Relaxed structures from a DFT study of these cases:
- an O vacancy with added Cl near the interface of amorphous HfO2 on amorphous SiO2
- an O vacancy near the interface of amorphous HfO2 on amorphous SiO2

They can include metastable forms and reference structures, such as a clean host or a free molecule. Learned potentials proposed many of the starting structures, and made any amorphous part.

A periodic cell (ClHf40O149Si35, net moment 1 μB), relaxed in HSE06:
225
Lattice="11 0 0 0 11 0 0 0 24.3671" pbc="T T T"
O 7.003 3.678 0.052
Hf 8.014 7.343 0.134
Si 7.967 2.371 0.168
Hf 3.317 10.767 0.192
O 1.175 3.265 0.57
O 0.783 8.748 0.566
O 7.002 1.263 0.917
Hf 4.302 7.593 0.878
O 9.276 2.812 1.059
O 1.64 0.266 1.225
Hf 10.571 4.615 1.15
O 6.213 8.008 1.176
O 9.002 8.703 1.383
Hf 10.817 10.418 1.4
O 8.712 5.842 1.516
Hf 7.253 10.078 1.454
O 3.995 0.894 1.834
O 3.476 9.293 1.829
O 8.978 0.132 1.968
Hf 2.229 2.08 2.051
O 0.657 5.811 2.322
O 4.139 3.379 2.502
O 3.41 6.706 2.464
Hf 5.639 1.951 2.663
O 0.116 1.341 2.849
O 5.837 10.802 2.916
O 7.36 3.008 2.961
O 0.171 9.082 2.988
Hf 9.213 1.872 3.099
O 9.812 4.105 3.221
Hf 7.898 4.947 3.232
Hf 1.588 7.585 3.237
O 7.503 9.107 3.267
Hf 9.296 8.248 3.384
O 1.505 3.395 3.464
Hf 3.74 10.431 3.466
Hf 4.015 5.085 3.639
O 5.973 5.512 3.606
O 2.492 0.908 3.8
O 8.173 0.569 4.348
O 8.313 6.657 4.341
Hf 0.393 4.903 4.369
O 10.89 7.049 4.395
O 2.775 8.721 4.438
O 5.357 1.708 4.601
O 2.178 5.924 4.605
Hf 6.676 10.095 4.822
Hf 1.089 1.851 4.939
O 9.964 2.312 5.157
O 4.685 10.183 5.211
O 3.959 3.942 5.312
O 9.214 9.049 5.277
O 7.621 4.431 5.437
O 4.477 6.339 5.546
O 6.149 8.188 5.461
O 0.25 0.014 5.58
Hf 6.55 6.233 5.674
O 1.343 3.769 5.96
O 10.178 5.265 6.019
Hf 9.205 0.32 6.058
Hf 4.128 8.385 6.105
Hf 9.816 7.29 6.197
Hf 4.516 2.247 6.319
O 2.613 1.524 6.363
Hf 9.053 3.625 6.648
Hf 2.826 5.213 6.569
O 7.258 10.694 6.669
O 8.041 6.771 7.06
O 0.453 8.03 7.093
O 8.411 1.809 7.159
Hf 0.795 10.092 7.229
O 2.753 9.684 7.392
O 3.194 7.042 7.459
O 4.864 0.61 7.614
O 5.96 2.882 7.691
O 9.737 10.221 7.72
Hf 1.541 2.524 7.802
O 3.446 3.691 7.859
O 5.105 8.718 7.911
O 10.741 3.3 7.996
O 1.292 5.523 8.045
O 5.801 5.79 8.111
Hf 6.797 0.982 8.221
O 0.612 0.729 8.383
O 8.644 4.278 8.561
Hf 1.689 7.478 8.742
Hf 4.156 10.234 8.907
Hf 7.747 6.067 8.958
Hf 5.051 4.015 9.303
Hf 10.804 4.783 9.332
O 9.761 6.587 9.27
Hf 4.901 7.343 9.396
O 0.47 9.076 9.507
O 6.194 10.433 9.539
O 8.408 1.219 9.647
Cl 2.855 1.317 9.606
Hf 10.079 10.951 9.649
O 3.213 8.491 9.691
O 3.794 5.768 9.935
O 6.914 7.621 9.861
O 5.876 2.222 10.19
O 6.78 4.681 10.253
O 1.322 3.772 10.377
O 1.073 6.428 10.472
Hf 7.943 3.003 10.575
O 9.092 9.392 10.633
O 9.805 3.759 10.911
Hf 10.445 7.82 10.874
Hf 7.095 9.389 11
O 10.902 0.964 11.081
O 3.968 3.693 11.131
O 5.128 8.412 11.318
O 4.1 10.732 11.316
Hf 2.551 5.144 11.489
Hf 4.342 1.791 11.678
Hf 0.296 2.694 11.842
O 9.012 6.74 11.854
O 7.269 10.948 12.168
Si 4.242 9.415 12.252
O 7.923 2.46 12.436
O 2.424 1.913 12.467
O 0.36 7.948 12.588
O 1.05 4.415 12.977
O 3.472 6.025 13.038
O 7.277 8.24 12.976
O 2.913 8.892 12.991
Si 7.11 1.236 13.117
O 5.553 1.7 13.171
Si 8.418 7.085 13.29
O 5.249 9.774 13.498
O 0.294 2.117 13.785
Si 1.744 1.444 13.89
O 1.545 10.867 13.918
O 7.723 5.864 14.077
Si 0.063 7.598 14.129
Si 6.222 8.696 14.183
O 9.639 4.172 14.296
O 9.461 7.806 14.299
Si 2.177 9.469 14.333
Si 0.24 4.543 14.431
Si 4.321 6.114 14.398
O 5.403 7.348 14.47
O 7.665 0.896 14.59
O 5.021 4.656 14.599
O 0.399 6.132 14.655
O 2.75 1.927 15.032
O 1.002 8.585 14.974
Si 8.386 4.804 15.117
O 7.166 9.382 15.303
O 3.267 9.653 15.494
O 7.199 3.848 15.699
O 0.715 3.912 15.843
O 3.496 6.371 15.786
Si 7.837 10.82 15.758
Si 5.587 3.929 15.939
O 4.952 2.467 16.245
O 9.386 10.851 16.251
O 9.051 5.552 16.382
Si 3.423 2 16.493
O 0.412 1.454 16.88
Si 3.422 10.031 17.043
O 7.046 0.253 17.089
Si 0.942 2.99 17.142
O 5.061 4.812 17.207
Si 4.212 6.2 17.236
O 3.209 0.605 17.258
O 2.544 3.031 17.379
O 4.944 9.804 17.404
Si 10.125 0.646 17.465
O 5.343 7.307 17.543
Si 8.954 5.728 17.972
O 2.508 9.087 17.968
Si 6.238 10.343 18.127
O 9.229 1.788 18.213
O 3.095 6.467 18.377
O 7.663 6.543 18.352
O 0.204 3.474 18.506
O 10.241 6.53 18.503
O 7.016 9.012 18.614
O 10.481 10.584 18.635
O 8.749 4.306 18.693
Si 6.463 7.497 18.683
Si 2.635 7.886 19.048
Si 9.719 3.089 19.051
O 5.933 0.242 19.419
O 1.223 7.667 19.73
Si 10.696 7.237 19.876
Si 9.896 10.198 20.1
O 5.92 7.092 20.153
O 3.676 8.372 20.204
O 9.864 8.59 20.212
O 8.406 10.77 20.33
Si 6.987 0.476 20.609
O 9.633 2.859 20.663
O 7.165 2.058 20.774
O 10.509 6.174 21.091
Si 4.709 7.529 21.126
O 10.846 10.886 21.216
Si 8.31 2.829 21.606
O 3.888 6.262 21.697
O 6.322 10.884 21.94
O 7.752 4.295 21.971
O 5.37 8.447 22.302
O 0.957 1.871 22.601
O 0.997 7.533 22.63
Si 0.394 0.335 22.656
O 5.159 4.213 22.657
Si 10.646 6.586 22.655
O 2.549 4.111 22.769
Si 3.836 5.128 22.866
O 1.704 10.294 22.946
O 8.503 2.039 23.026
Si 6.127 9.705 22.988
Si 6.651 4.611 23.125
O 9.379 7.426 23.117
Si 1.936 2.804 23.511
O 6.757 6.134 23.553
Si 1.562 8.701 23.551
O 10.762 5.354 23.711
O 3.159 8.626 23.837
O 7.495 9.327 23.765
O 10.427 0.044 23.882
O 3.078 1.815 24.095
O 5.272 10.297 24.244
O 3.892 5.906 24.27

A periodic cell (ClHf40O149Si35, charge -1), relaxed in HSE06:
225
Lattice="11 0 0 0 11 0 0 0 24.3671" pbc="T T T"
O 6.964 3.681 0.004
Si 7.928 2.378 0.141
Hf 8.004 7.333 0.121
Hf 3.316 10.789 0.172
O 1.177 3.252 0.549
O 0.747 8.76 0.523
O 6.98 1.275 0.906
Hf 4.276 7.598 0.871
O 9.244 2.827 1.013
Hf 10.564 4.611 1.147
O 6.193 7.989 1.141
O 1.634 0.264 1.172
O 8.978 8.689 1.366
Hf 7.23 10.076 1.442
Hf 10.801 10.43 1.379
O 8.689 5.84 1.499
O 3.974 0.909 1.82
O 3.47 9.298 1.821
O 8.95 0.116 1.935
Hf 2.179 2.06 2.073
O 0.651 5.81 2.309
O 4.12 3.391 2.506
O 3.399 6.707 2.457
O 0.084 1.34 2.727
Hf 5.616 1.963 2.671
O 7.34 3.022 2.942
O 0.158 9.065 2.942
O 5.83 10.809 2.909
Hf 9.183 1.876 3.046
O 9.8 4.117 3.184
Hf 7.889 4.961 3.244
Hf 1.578 7.586 3.241
O 7.472 9.079 3.238
Hf 9.282 8.242 3.369
O 1.46 3.37 3.467
Hf 3.744 10.429 3.461
Hf 4.008 5.091 3.65
O 5.965 5.508 3.633
O 2.457 0.872 3.779
O 8.142 0.574 4.303
O 8.321 6.653 4.334
Hf 0.387 4.886 4.362
O 10.889 7.066 4.389
O 2.772 8.721 4.434
O 5.322 1.725 4.6
O 2.158 5.919 4.598
Hf 6.704 10.064 4.82
Hf 1.032 1.796 4.958
O 9.915 2.322 5.046
O 4.71 10.157 5.19
O 3.92 3.939 5.302
O 9.157 9.046 5.256
O 0.212 10.895 5.318
O 7.636 4.438 5.455
O 6.154 8.16 5.474
O 4.453 6.335 5.551
Hf 6.539 6.21 5.731
Hf 9.229 0.38 5.999
O 1.305 3.748 5.965
O 10.185 5.288 6.008
Hf 4.13 8.376 6.099
Hf 9.834 7.326 6.187
O 2.634 1.447 6.327
Hf 4.484 2.258 6.328
Hf 9.101 3.632 6.648
Hf 2.795 5.212 6.584
O 7.314 10.675 6.659
O 8.363 1.85 7.093
O 8.068 6.798 7.063
O 0.428 8.18 7.077
Hf 0.84 10.293 7.095
O 2.741 9.659 7.386
O 3.223 7.04 7.5
O 4.897 0.569 7.55
O 5.92 2.857 7.745
O 9.842 10.373 7.682
Hf 1.452 2.427 7.751
O 3.418 3.721 7.832
O 5.106 8.746 7.896
O 1.231 5.631 7.995
O 5.818 5.81 8.048
O 10.74 3.314 8.062
Hf 6.819 0.961 8.178
O 8.626 4.285 8.539
O 0.793 0.652 8.584
Hf 1.655 7.588 8.685
Hf 7.743 6.07 8.948
Hf 4.147 10.259 8.884
Hf 5.03 3.988 9.333
Hf 10.846 4.829 9.349
O 9.752 6.599 9.289
Hf 4.876 7.349 9.354
Cl 3.052 1.486 9.543
O 6.179 10.45 9.533
O 8.418 1.212 9.605
O 0.433 9.088 9.609
O 3.207 8.523 9.682
Hf 10.154 10.911 9.674
O 6.882 7.624 9.843
O 3.825 5.758 9.954
O 6.766 4.682 10.22
O 5.891 2.249 10.273
O 1.093 6.468 10.433
Hf 7.954 2.991 10.531
O 1.323 3.834 10.457
O 9.078 9.378 10.643
O 9.794 3.811 10.91
Hf 10.44 7.796 10.895
Hf 7.081 9.392 10.976
O 10.826 1.021 11.125
O 3.972 3.728 11.213
O 5.106 8.433 11.309
O 4.068 10.765 11.33
Hf 2.557 5.189 11.501
Hf 4.348 1.817 11.723
O 8.975 6.721 11.844
Hf 0.263 2.747 11.869
Si 4.218 9.434 12.24
O 7.247 10.936 12.17
O 7.966 2.444 12.405
O 2.4 1.917 12.479
O 0.373 7.824 12.618
O 1.02 4.452 13.037
O 7.255 8.236 12.961
O 2.881 8.914 12.975
Si 7.136 1.242 13.099
O 3.446 6.058 13.084
O 5.585 1.721 13.201
Si 8.386 7.071 13.274
O 5.216 9.775 13.502
O 0.278 2.152 13.821
Si 1.712 1.442 13.889
O 1.48 10.866 13.908
O 7.684 5.847 14.051
Si 0.044 7.554 14.163
Si 6.207 8.702 14.163
O 9.437 7.777 14.289
Si 2.134 9.475 14.315
O 9.62 4.187 14.391
Si 4.315 6.129 14.426
Si 0.229 4.537 14.494
O 5.401 7.355 14.482
O 7.707 0.9 14.571
O 5.002 4.662 14.62
O 0.373 6.122 14.783
O 2.733 1.872 15.045
O 0.968 8.589 14.971
Si 8.34 4.838 15.141
O 7.162 9.383 15.275
O 3.226 9.665 15.478
O 7.181 3.846 15.714
Si 7.832 10.816 15.733
O 3.526 6.389 15.837
O 0.705 3.886 15.901
Si 5.57 3.908 15.942
O 4.954 2.434 16.215
O 9.373 10.815 16.254
O 8.895 5.683 16.402
Si 3.435 1.961 16.488
O 0.426 1.398 16.887
O 7.004 0.238 17.049
Si 3.426 9.998 17.029
Si 0.957 2.933 17.168
O 5.028 4.745 17.235
O 3.278 0.574 17.278
Si 4.272 6.183 17.265
O 2.56 2.978 17.391
O 4.942 9.693 17.384
Si 10.131 0.594 17.461
O 5.501 7.196 17.516
Si 8.963 5.721 18.001
O 2.493 9.082 17.962
Si 6.233 10.291 18.083
O 9.236 1.729 18.215
O 3.195 6.508 18.425
O 0.237 3.386 18.55
O 10.303 6.467 18.486
O 8.786 4.242 18.595
O 7.761 6.518 18.64
O 7.066 8.989 18.558
O 10.482 10.526 18.624
Si 6.521 7.477 18.726
Si 9.727 3.035 19.041
Si 2.646 7.906 19.065
O 5.919 0.171 19.387
O 1.235 7.635 19.721
Si 10.711 7.197 19.866
Si 9.888 10.158 20.09
O 5.87 7.156 20.165
O 3.639 8.439 20.24
O 9.871 8.548 20.195
O 8.391 10.718 20.311
Si 6.97 0.429 20.576
O 7.146 2.014 20.718
O 9.601 2.841 20.65
O 10.515 6.146 21.087
Si 4.664 7.567 21.146
O 10.823 10.874 21.196
Si 8.265 2.802 21.574
O 3.84 6.287 21.682
O 7.7 4.27 21.911
O 6.298 10.861 21.914
O 5.338 8.449 22.334
Si 0.378 0.337 22.635
O 0.932 1.876 22.573
O 5.124 4.235 22.611
Si 10.642 6.585 22.649
O 0.99 7.537 22.605
O 2.521 4.117 22.746
Si 3.8 5.141 22.845
O 1.689 10.299 22.906
O 8.448 2.022 22.995
Si 6.119 9.706 22.993
Si 6.621 4.616 23.08
O 9.366 7.421 23.093
Si 1.928 2.795 23.487
O 6.756 6.136 23.498
Si 1.546 8.716 23.525
O 10.759 5.36 23.707
O 7.493 9.328 23.748
O 3.141 8.643 23.825
O 10.406 0.052 23.855
O 3.09 1.795 24.003
O 3.868 5.915 24.249
O 5.28 10.31 24.25

A periodic cell (ClHf40O149Si35, charge -1), relaxed in HSE06:
225
Lattice="11 0 0 0 11 0 0 0 24.3671" pbc="T T T"
O 7.028 3.67 0.047
Hf 8.012 7.342 0.135
Si 7.981 2.355 0.163
Hf 3.343 10.765 0.2
O 1.178 3.266 0.565
O 0.827 8.75 0.601
O 7.018 1.25 0.906
Hf 4.308 7.576 0.888
O 9.295 2.794 1.047
Hf 10.55 4.62 1.142
O 6.218 8.011 1.167
O 1.675 0.271 1.267
O 9.001 8.687 1.388
Hf 10.848 10.436 1.435
O 8.703 5.816 1.473
Hf 7.272 10.099 1.452
O 4.009 0.909 1.835
O 3.544 9.311 1.797
O 9.001 0.14 1.956
Hf 2.267 2.115 2.042
O 0.628 5.817 2.311
O 4.118 3.375 2.516
O 3.395 6.704 2.462
Hf 5.635 1.956 2.721
O 0.127 1.29 2.897
O 5.835 10.822 2.914
O 7.362 3.002 2.953
O 0.165 9.095 3
Hf 9.222 1.877 3.107
O 9.796 4.111 3.199
Hf 7.876 4.955 3.221
Hf 1.563 7.578 3.232
O 7.525 9.163 3.269
O 1.47 3.394 3.437
Hf 9.288 8.265 3.4
Hf 3.721 10.434 3.461
O 5.955 5.504 3.574
Hf 4.001 5.091 3.67
O 2.537 0.98 3.846
O 8.199 0.592 4.341
O 8.296 6.675 4.283
Hf 0.357 4.907 4.369
O 10.885 7.062 4.407
O 2.756 8.744 4.363
O 5.348 1.725 4.646
O 2.151 5.916 4.595
Hf 6.645 10.12 4.821
Hf 1.105 1.871 4.939
O 10.031 2.36 5.132
O 4.652 10.197 5.193
O 3.895 3.907 5.311
O 6.118 8.195 5.347
O 9.25 9.076 5.29
O 7.634 4.462 5.401
O 4.478 6.299 5.543
O 0.299 0.096 5.725
Hf 6.547 6.275 5.665
O 1.301 3.756 5.924
O 10.172 5.303 6.025
Hf 9.231 0.268 6.061
Hf 4.081 8.386 6.112
Hf 9.855 7.336 6.243
Hf 4.449 2.224 6.387
O 2.434 1.581 6.547
Hf 9.056 3.647 6.62
Hf 2.784 5.19 6.564
O 7.288 10.675 6.632
O 8.027 6.846 7.023
O 8.421 1.826 7.064
O 0.452 8.1 7.128
O 3.041 7.051 7.324
O 2.787 9.668 7.354
Hf 0.871 10.157 7.409
O 4.902 0.622 7.544
O 5.907 2.962 7.677
O 5.147 8.577 7.814
O 9.74 10.288 7.781
O 10.756 3.263 7.934
O 3.42 3.674 7.909
O 1.268 5.471 8.019
Hf 6.806 1.052 8.127
Hf 1.573 2.578 8.134
O 5.819 5.78 8.115
O 0.597 0.809 8.547
O 8.696 4.335 8.527
Hf 1.698 7.455 8.772
Hf 7.72 6.102 8.915
Hf 4.389 10.1 8.958
O 9.77 6.636 9.168
Hf 5.062 4.075 9.322
Hf 10.753 4.806 9.275
O 6.435 10.597 9.409
Hf 4.96 7.415 9.514
O 0.474 9.073 9.511
O 8.454 1.372 9.602
Cl 2.953 1.1 9.689
O 3.193 8.463 9.669
Hf 9.931 10.96 9.729
O 3.756 5.75 9.909
O 6.98 7.6 9.944
O 1.358 3.57 10.114
O 5.888 2.279 10.224
O 6.811 4.707 10.253
O 1.02 6.317 10.439
Hf 7.95 3.033 10.632
O 9.005 9.385 10.636
Hf 10.356 7.846 10.828
O 9.88 3.726 10.888
Hf 6.809 9.388 10.944
O 10.82 0.876 11.227
O 3.926 3.656 11.171
O 4.466 10.603 11.346
Hf 2.599 5.184 11.501
O 5.039 8.124 11.635
Hf 4.416 1.752 11.681
Hf 0.4 2.635 11.708
O 9.015 6.647 11.799
O 7.252 10.935 12.161
Si 4.283 9.338 12.379
O 2.457 1.73 12.489
O 7.924 2.453 12.47
O 0.37 7.886 12.505
O 1.117 4.368 12.785
O 7.313 8.186 13.002
O 2.816 9.127 12.991
Si 7.127 1.192 13.122
O 3.497 6.049 13.055
O 5.573 1.695 13.216
Si 8.428 7.002 13.237
O 5.249 9.695 13.664
O 0.418 2.374 13.827
Si 1.758 1.454 13.944
O 7.739 5.767 14.02
Si 0.105 7.432 14.03
O 1.291 10.932 14.11
Si 6.299 8.62 14.228
O 9.646 4.064 14.287
Si 0.287 4.3 14.316
O 9.51 7.651 14.252
Si 4.354 6.094 14.418
Si 2.039 9.531 14.363
O 0.449 5.943 14.473
O 7.706 0.849 14.592
O 5.006 4.61 14.611
O 5.484 7.271 14.571
O 0.993 8.452 14.912
O 2.803 1.889 15.069
Si 8.42 4.751 15.087
O 7.269 9.314 15.335
O 3.134 9.727 15.516
O 7.218 3.829 15.711
O 0.76 3.911 15.843
O 3.497 6.35 15.791
Si 7.907 10.772 15.751
Si 5.611 3.913 15.95
O 9.46 10.842 16.244
O 4.986 2.454 16.298
O 9.083 5.52 16.348
Si 3.457 1.993 16.541
O 0.458 1.464 16.893
Si 3.431 10.046 17.048
O 7.133 0.21 17.094
Si 0.975 3.009 17.146
O 5.087 4.816 17.212
Si 4.2 6.18 17.242
O 3.244 0.616 17.342
O 4.985 9.821 17.281
O 2.576 3.042 17.404
Si 10.168 0.653 17.46
O 5.291 7.315 17.593
Si 8.96 5.726 17.93
O 2.568 9.081 17.999
Si 6.251 10.324 18.086
O 9.26 1.797 18.192
O 7.65 6.537 18.273
O 3.07 6.428 18.38
O 0.223 3.49 18.508
O 10.23 6.543 18.49
O 6.984 8.992 18.638
O 10.527 10.604 18.644
O 8.762 4.317 18.684
Si 6.457 7.47 18.686
Si 9.733 3.099 19.037
Si 2.655 7.859 19.055
O 5.933 0.241 19.368
O 1.229 7.672 19.722
Si 10.699 7.243 19.861
Si 9.913 10.206 20.092
O 5.958 7.04 20.167
O 3.707 8.326 20.208
O 9.87 8.598 20.195
O 8.421 10.782 20.283
Si 6.99 0.467 20.56
O 9.632 2.855 20.648
O 7.163 2.048 20.755
O 10.516 6.186 21.081
Si 4.744 7.494 21.134
O 10.845 10.872 21.236
Si 8.308 2.816 21.591
O 3.913 6.235 21.705
O 6.338 10.848 21.883
O 7.75 4.282 21.957
O 5.399 8.425 22.3
O 0.966 1.862 22.598
O 0.99 7.545 22.643
Si 0.406 0.326 22.669
O 5.168 4.185 22.67
Si 10.643 6.59 22.651
O 2.554 4.1 22.761
Si 3.848 5.106 22.876
O 8.507 2.027 23.011
Si 6.144 9.702 22.968
O 1.72 10.29 22.962
Si 6.662 4.598 23.126
O 9.371 7.426 23.108
Si 1.936 2.801 23.512
O 6.758 6.125 23.543
Si 1.58 8.696 23.57
O 10.763 5.352 23.694
O 3.179 8.606 23.831
O 7.505 9.337 23.762
O 10.452 0.039 23.903
O 3.081 1.821 24.103
O 5.279 10.33 24.191
O 3.898 5.883 24.277

A periodic cell (ClHf40O149Si35, charge -2, net moment 1 μB), relaxed in HSE06:
225
Lattice="11 0 0 0 11 0 0 0 24.3671" pbc="T T T"
O 7.028 3.678 0.037
Si 7.978 2.361 0.162
Hf 8.026 7.326 0.151
Hf 3.345 10.784 0.173
O 1.227 3.231 0.567
O 0.809 8.748 0.568
O 7.004 1.258 0.889
Hf 4.307 7.593 0.88
O 9.297 2.798 1.034
O 1.657 0.28 1.18
Hf 10.57 4.603 1.151
O 6.225 7.993 1.16
O 9.011 8.689 1.377
Hf 7.269 10.093 1.446
Hf 10.834 10.433 1.409
O 8.727 5.813 1.489
O 3.981 0.916 1.825
O 3.519 9.306 1.794
O 8.986 0.14 1.935
Hf 2.204 2.063 2.109
O 0.661 5.791 2.307
O 3.412 6.706 2.45
O 4.125 3.381 2.521
Hf 5.633 1.962 2.692
O 0.127 1.292 2.802
O 7.375 2.997 2.942
O 5.84 10.819 2.893
O 0.178 9.09 2.975
Hf 9.236 1.873 3.106
O 9.821 4.097 3.204
Hf 1.587 7.575 3.232
Hf 7.9 4.944 3.263
O 7.527 9.142 3.252
Hf 9.305 8.26 3.393
O 1.476 3.366 3.491
Hf 3.736 10.421 3.462
O 5.98 5.509 3.588
Hf 4.025 5.095 3.668
O 2.497 0.901 3.839
O 8.217 0.572 4.326
O 8.329 6.674 4.304
Hf 0.397 4.893 4.381
O 10.906 7.056 4.39
O 2.775 8.731 4.371
O 5.373 1.724 4.615
O 2.178 5.919 4.586
Hf 6.67 10.109 4.814
Hf 1.115 1.852 5.031
O 10.018 2.323 5.125
O 4.682 10.187 5.186
O 3.937 3.929 5.306
O 9.256 9.067 5.272
O 7.653 4.46 5.412
O 6.153 8.188 5.37
O 4.489 6.322 5.546
O 0.31 0.01 5.677
Hf 6.553 6.267 5.702
Hf 9.259 0.274 6.047
O 1.345 3.779 5.976
O 10.188 5.289 6.014
Hf 4.101 8.392 6.121
Hf 9.86 7.32 6.218
Hf 4.527 2.251 6.371
O 2.607 1.545 6.455
Hf 2.816 5.198 6.584
O 7.311 10.677 6.617
Hf 9.082 3.638 6.658
O 8.057 6.837 7.038
O 8.452 1.817 7.073
O 0.449 8.072 7.127
O 3.086 7.057 7.358
O 2.789 9.662 7.353
Hf 0.86 10.127 7.386
O 4.945 0.631 7.537
O 5.968 2.968 7.704
O 5.166 8.611 7.817
O 9.735 10.274 7.767
Hf 1.559 2.53 7.923
O 3.457 3.689 7.887
O 10.74 3.315 7.975
O 1.285 5.504 8.045
Hf 6.839 1.04 8.128
O 5.835 5.794 8.085
O 0.607 0.771 8.52
O 8.666 4.318 8.551
Hf 1.71 7.468 8.779
Hf 7.728 6.094 8.928
Hf 4.392 10.127 8.959
O 9.763 6.618 9.223
Hf 5.056 4.07 9.322
Hf 10.79 4.807 9.315
O 6.441 10.606 9.423
Hf 4.96 7.43 9.498
O 0.468 9.073 9.511
Cl 2.965 1.172 9.628
O 8.469 1.369 9.611
O 3.204 8.487 9.675
Hf 9.963 10.965 9.713
O 3.767 5.763 9.917
O 6.977 7.595 9.953
O 5.889 2.28 10.236
O 1.357 3.671 10.232
O 6.793 4.72 10.262
O 1.04 6.373 10.465
Hf 7.939 3.038 10.619
O 9.011 9.396 10.636
Hf 10.357 7.856 10.841
O 9.854 3.737 10.913
Hf 6.818 9.386 10.94
O 10.844 0.894 11.205
O 3.937 3.664 11.169
O 4.425 10.616 11.338
Hf 2.573 5.167 11.472
O 5.038 8.137 11.637
Hf 4.396 1.757 11.665
Hf 0.38 2.662 11.727
O 9.02 6.666 11.84
O 7.23 10.925 12.181
Si 4.267 9.347 12.366
O 2.448 1.742 12.495
O 7.908 2.45 12.464
O 0.346 7.919 12.538
O 1.102 4.383 12.838
O 7.297 8.196 13.018
O 2.805 9.118 12.993
Si 7.101 1.2 13.117
O 3.474 6.038 13.055
O 5.548 1.701 13.209
Si 8.42 7.026 13.267
O 5.221 9.71 13.662
O 0.397 2.361 13.84
Si 1.743 1.458 13.941
O 7.731 5.789 14.051
Si 0.082 7.458 14.058
O 1.29 10.931 14.111
Si 6.266 8.632 14.226
O 9.631 4.066 14.303
Si 0.271 4.326 14.335
O 9.488 7.688 14.291
Si 4.331 6.096 14.408
Si 2.035 9.53 14.363
O 0.406 5.968 14.512
O 7.666 0.869 14.601
O 4.999 4.618 14.617
O 5.454 7.282 14.571
O 0.989 8.464 14.939
O 2.782 1.891 15.076
Si 8.408 4.756 15.1
O 7.228 9.33 15.342
O 3.132 9.731 15.517
O 7.205 3.835 15.725
Si 7.873 10.786 15.749
O 3.479 6.345 15.791
O 0.744 3.919 15.858
Si 5.596 3.918 15.953
O 9.431 10.854 16.234
O 4.97 2.458 16.302
O 9.079 5.513 16.366
Si 3.441 1.994 16.541
O 0.44 1.462 16.899
Si 3.418 10.049 17.049
O 7.114 0.217 17.107
Si 0.96 3.006 17.151
O 5.07 4.817 17.218
Si 4.186 6.182 17.238
O 3.234 0.618 17.346
O 4.969 9.82 17.296
O 2.561 3.039 17.412
Si 10.143 0.653 17.454
O 5.28 7.315 17.586
Si 8.95 5.724 17.943
O 2.551 9.084 17.999
Si 6.237 10.324 18.095
O 9.242 1.8 18.192
O 7.638 6.536 18.273
O 3.059 6.433 18.378
O 0.21 3.486 18.514
O 10.217 6.545 18.503
O 6.974 8.99 18.636
O 10.492 10.592 18.629
O 8.751 4.319 18.703
Si 6.443 7.469 18.682
Si 9.721 3.096 19.043
Si 2.645 7.863 19.055
O 5.915 0.23 19.384
O 1.22 7.672 19.724
Si 10.692 7.24 19.874
Si 9.896 10.205 20.089
O 5.944 7.036 20.16
O 3.7 8.33 20.204
O 9.864 8.597 20.206
O 8.4 10.769 20.285
Si 6.973 0.459 20.574
O 9.623 2.842 20.65
O 7.153 2.04 20.755
O 10.514 6.177 21.087
Si 4.733 7.492 21.131
O 10.832 10.894 21.21
Si 8.299 2.81 21.592
O 3.898 6.232 21.691
O 7.744 4.279 21.944
O 6.326 10.846 21.901
O 5.395 8.421 22.291
O 0.943 1.865 22.6
O 1.004 7.526 22.631
Si 0.394 0.324 22.656
O 5.168 4.197 22.66
Si 10.657 6.574 22.661
O 2.555 4.096 22.76
Si 3.842 5.108 22.872
O 1.702 10.28 22.92
O 8.497 2.024 23.008
Si 6.149 9.685 22.977
Si 6.662 4.606 23.117
O 9.387 7.408 23.12
Si 1.964 2.771 23.5
O 6.771 6.131 23.526
Si 1.577 8.698 23.55
O 10.781 5.332 23.696
O 7.516 9.317 23.749
O 3.177 8.619 23.812
O 10.425 0.021 23.872
O 3.139 1.762 23.954
O 5.294 10.293 24.216
O 3.899 5.9 24.262
